DFT results

* PtGa (space group P213), (001) surface, 5.0 Å film: PBE (remark: doubtful) density of states within about 0.2 eV of the Fermi level 0.493 states/eV per atom
* 1T-hafnium disulfide: PBE hole mass (harmonic mean over directions) 0.678 m_e